With HSE, we obtain for oxygen-vacancy–nitrogen complex near the interface of an amorphous Al2O3 film on amorphous InGaZn4O7 (in the amorphous InGaZn4O7, 2.2 Å away from interface 1) (remark: one site in one model; the glass itself may hold the carrier; this method missed its lab check) an ε(0/-1) − E_VBM, a-InGaZn4O7 of 1.75 eV.

Calculations on V_O with 2 added H near the a-HfO2/a-InGaZn4O7 interface (in the amorphous HfO2, 5.4 Å away from interface 1) with r²SCAN (remark: one site in one model; one charge is only metastable; the passivant doesn't stay bonded at the defect; the defect moves or rebonds away from this site; the same calculation in HSE06 missed its lab check) yield an ε(+4/+2) − E_VBM, a-InGaZn4O7 of 2.10 eV.